DFT results

| Formula | Space group | Case | Theory | Remark | Result |
|---|---|---|---|---|---|
| the gas-phase dissociation LaF3⁻ → LaF2 + F⁻ | - | - | ωB97M-V//ωB97X-D3(BJ) | not checked against measurements | dissociation energy D_0 4.11 eV |
| clean Mo(110) surface | - | N atom (bonded to 2 C and Hf, and to Mo of the surface; one of 3 alike) of intact adsorbed HfCp(NMe2)3, adsorbed at a surface density of 0.89 × 10¹⁴ per cm² | RPBE ΔSCF on r2SCAN+rVV10 geometries | not checked against measurements | N 1s core-level shift relative to N bonded to 2 C and Hf in gas-phase HfCp(NMe2)3, with the work function of the adsorbate-free surface added 0.43 eV |
| N on O's site in amorphous In-Ga-Zn oxide (In:Ga:Zn = 3:1:2) | - | mean over sites | r²SCAN | a learned potential made the glass; not checked against measurements, and a related check on crystals missed; a single hole may be bound too weakly | E_CBM - E(0/1+) 0.52 eV; E_CBM - E(1-/0) 0.28 eV; E(0/1+) - E_VBM 0.57 eV; E(1-/0) - E_VBM 0.81 eV |
| gaseous Si(nPr)F3⁻ | - | doublet, anion of: trifluoro(propyl)silane | ωB97X-D3(BJ) | the ion is at best metastable | distance from central Si to ligand C 1.909 Å; min. Si-F distance (centre to ligand) 1.656 Å; longest Si–F distance from the central atom to a ligand 1.710 Å; C-Si-F bond angle (min.) 96 degrees; largest carbon–silicon–fluorine bond angle 105 degrees; F-Si-F bond angle (min.) 93 degrees |
| amorphous InGaZnO4 of low density (4.75 g/cm³) | - | Zn atom (bonded to 3 O; 3.03 Å from the defect) at an O vacancy holding one H (charge +1; as H on metal; the missing O was bonded to 3 In; nearest metals In at 2.2 Å, In at 2.2 Å, In at 3.0 Å, Zn at 3.2 Å and In at 3.7 Å) | HSE06 on r2SCAN geometries | such values missed their lab check; a learned potential made the glass | nuclear quadrupole coupling constant C_Q of ⁶⁷Zn 54.3 MHz |
| boron replacing one titanium atom 1.3 Å below the silicon-terminated (021) face of C49-TiSi₂ | - | axes a < c < b, B relaxes off the site | RPBE on rescaled rev-vdW-DF2 geometries | the same calculation in rev-vdW-DF2 missed its lab check on pure metals; the real surface would probably be partly covered by its own adatoms; a host atom moved far off its site; metastable, as a structure with a displaced host atom lies lower | substitution energy of B for Ti (B referenced to gas-phase BH₃ minus 3/2 H₂, Ti to solid Ti) 2.36 eV |
| Al | Fm-3m | Y on Al's site | RPBE + defect scattering theory | - | dilute-limit defect resistivity per at.% 4.36 μΩ cm per at.% |
| electron-impact fragmentation of TiCl₄(CO) gas into the cation TiCl₃(CO)⁺ and the atomic anion Cl⁻ | - | - | B2GP-PLYP-D3(BJ)//ωB97X-D3(BJ) | not checked against measurements | reaction threshold energy from thermochemistry at 0 K 7.84 eV |
| reaction IrH(PF3)4(g) + 5/2 [AlI3]2(g) + 13 H2(g) → IrAl(s) + 4 AlF3(g) + 4 PH3(g) + 15 HI(g) | - | - | r2SCAN+rVV10//rev-vdW-DF2 | this method missed its lab check, putting depositions too far uphill | reaction energy without zero-point or thermal corrections 8.45 eV; Gibbs free energy of reaction at 200 °C and 1 bar partial pressure of each gas 2.12 eV; Gibbs free energy of reaction at 300 °C and 1 bar partial pressure of each gas 0.92 eV; Gibbs free energy of reaction at 400 °C and 1 bar partial pressure of each gas -0.23 eV |
| aqueous conversion of [FeCl5(H2O)]²⁻ (octahedral, sextet) to [FeCl5]²⁻ (trigonal bipyramidal, sextet) | - | liquid water as the balancing species | LC-ωPBE-D3(BJ)/SMD//B3LYP-D4 with no outer waters | not checked against measurements | standard Gibbs energy difference (products − reactants) at 25 °C -19.8 kJ/mol |
| the gas-phase dissociative electron attachment e⁻ + Ti(SH)3 → Ti(SH)2⁻ + SH | - | - | PBE0-D3(BJ)//ωB97X-D3(BJ) | not checked against measurements; a ground state's spin is unsure | reaction threshold energy from thermochemistry at 0 K 2.21 eV |
| TiSi | Pnma | Ti on Si's site paired with one Si vacancy | r²SCAN | this method missed its lab check on diffusion in compounds; a lower path may exist; uses lower magnetic states in which it wasn't relaxed | energy barrier for migration in the a direction, Em 3.14 eV; sum of defect formation energy and migration barrier along a, stoichiometric crystal at 300 °C 7.96 eV; migration energy along the c axis 3.14 eV; defect formation energy plus migration barrier along the c axis, stoichiometric crystal at 300 °C 7.96 eV |
| reaction HCHO(a) → HCO(a) + H(a) on IrSi(011), Si termination, b < a < c axis convention | - | - | optB88-vdW//rev-vdW-DF2 | the same calculation in rev-vdW-DF2 missed its lab check | activation energy from the adsorbed reactant 0.72 eV; transition-state energy referenced to the vapour-phase reactant -1.07 eV |
| α-cristobalite SiO₂(101) with a single-silanol density of 4.9 nm⁻² | - | band of the O-H stretch of hydrogen-bonded OH bonded to Si (the higher in wavenumber of 2 such; one mode per cell) at the reacting site after the step O-H* + Mo(NtBu)2(NMe2)2 → O-Mo(NtBu)2(NMe2)* + HNMe2, cell area 1.6 nm² | GGA-PBEsol | such values missed their lab check in r2SCAN+rVV10; the product may have lower forms | harmonic vibrational wavenumber ν̃ 3353 cm-1 |
| Be on B's site in free-standing monolayer h-BN | - | - | rev-vdW-DF2 | such values missed their lab check | E(1-/0) - E_VBM 1.02 eV; vacuum-referenced (0/-1) charge transition level -4.96 eV |
| polar orthorhombic (Pca21) ZrO2 with Ga on 12.5% of the cation sites and F on 6.25% of the anion sites | - | stress-free, one quasi-random Zr28Ga4O60F4 cell, single domain, axis 1 the long one and 3 along the polarization as counted from fluorite | HSE | not checked against measurements; uncertain, as one strain is very soft; functionals disagree widely | 33 component of the piezoelectric strain tensor d 2.3 pm/V |
| Pd7Se2 | P21/c | r2SCAN structure, axes b < a < c | r2SCAN+SOC + Boltzmann transport with a constant mean free path | the same calculation in r2SCAN missed its lab check; the mean Hall coefficient's sign depends on the scattering that is assumed | ordinary ⟨RH⟩ (295 K, B → 0, orientation average) -1.08 ×10⁻¹⁰ m³/C |
| free-standing (101) slab of polar orthorhombic (Pca21) Hf₀.₅Zr₀.₅O₂ with 8 cation layers | - | polar c axis, layer-by-layer Hf/Zr ordering, OH⁻ and H⁺ adsorbed on the positive and negative faces respectively, each at 2 per 37 Å² | r2SCAN on r2SCAN+rVV10 geometries | not checked against measurements; it may have no barrier to the lower form; sensitive to the arrangement of H; only metastable | vacuum level on the side the polarization points toward minus that on the opposite side 0.58 eV |
| gas-phase DEA reaction SiH₂(CO) + e⁻ → SiH(CO) + H⁻ | - | - | r2SCAN-D4//ωB97X-D3(BJ) | not checked against measurements | reaction threshold energy from thermochemistry at 0 K 2.16 eV |
| Ti(HBr)(NH) on N/Ti-terminated TiN(100) | - | - | optB88-vdW//rev-vdW-DF2 | the same calculation in rev-vdW-DF2 missed its lab check | reaction energy to form it from solid titanium and gaseous HBr, NH₃ and H₂ -0.23 eV |
| amorphous Al₂O₃ surface with OH at an areal density of 7.2 nm⁻² | - | surface O atom (bonded to H and 2 Al, and to Ta of the adsorbate; donating an H bond to O; 1.4 Å below the adsorbate-free surface's top heavy atom) beside intact adsorbed TaF5, adsorbed at a surface density of 0.90 × 10¹⁴ per cm² | PBEsol ΔSCF on r2SCAN+rVV10 geometries | its lab check passed, but had no case like this; one small patch, and a learned potential made the glass; the surface is metastable, as it has a lower form; a bond of the surface opens | O 1s BE (vs. E_vac of the adsorbate-free surface, one-point calibration to experiment) 536.94 eV; binding energy offset of the oxygen 1s photoemission peak from the substrate's own peak 0.90 eV |
| CH₂CHCHC* → CHCHCHC* + H* on Ni(111) | - | - | RPBE//rev-vdW-DF2 | - | activation energy from the adsorbed reactant 0.76 eV |
| diffusion of the O vacancy along the (-101) twin boundary in monoclinic HfO2 | - | in the +2 charge state | r²SCAN | not checked against measurements; no finite-size charge correction | migration energy barrier in the [010] direction 1.71 eV; migration energy barrier in the [1̄01̄] direction 1.29 eV; lowest activation energy for migration along the boundary minus that in the bulk 0.48 eV |
| polar Pca2₁ phase of ZrO₂ with 6.25 cat.% Ti | - | zero external stress, single Zr₃₀Ti₂O₆₄ SQS cell, concerted ferroelectric switching via tetragonal geometry | r²SCAN | not checked against measurements | ferroelectric switching barrier 36.2 meV per formula unit; energy of the polarization-reversed state with respect to the starting state, for a fixed dopant arrangement 2.9 meV per formula unit; Ps along c (ΔP/2) 49.4 μC/cm2 |